Calculated properties

Task: estimate the HSE06 on r²SCAN geometries result for an O atom (bonded to 1 In and 2 Zn at 1.88 to 2.04 Å) in amorphous InGaZnO₄ cooled from the melt at 270 K/ps (pristine structure from quench run 2) (remark: such values missed their lab check; a learned potential made the glass).
Answer: quadrupole coupling C_Q of ¹⁷O 5.49 MHz